First-principles data

ordered Zr0.25Hf0.75O2 [C222]
functional: SevenNet-l3i5+D3(BJ) (machine-learned potential)
shear modulus (Hill average): 42.06 GPa
Young's modulus (Hill average): 117.3 GPa
Poisson's ratio (Hill average): 0.395
longitudinal speed of sound in a polycrystal: 5.732 km/s
transverse speed of sound in a polycrystal: 2.388 km/s
elastic Debye temperature: 332.4 K

PtS2 [P-3m1], +3% [1-100] uniaxial strain, lateral dimensions fixed
functional: PBE+D3(BJ)
computed band gap: 0.00 eV
observed: unstrained PtS2 (P-3m1): band gap 0.95 eV (layer-type structure)

Ga2Te3, sheet
functional: PBEsol
work function: 5.12 eV

HfTaNb2N4 [P3m1], P3m1 order with 10% unlike pairs
functional: r²SCAN
volume: 10.9 Å³ per atom